{"compound": "Ge–H oxidation in GeH(SiH₃)F–H (SiGe model cluster) by HO₂⁻(aq)", "system": "3 additional explicit water molecules, 1 M etchant, stepwise oxidation", "method": "ωB97M-V/SMD//B3LYP-D4", "remark": "this method missed its lab check; probably too high, as this functional overestimates saddles with a long O-O bond", "ΔG(TS2) vs. separated reactants (O–H formation, Ge–H and O–O scission, H transfer, 25 °C) [kJ/mol]": 103.4}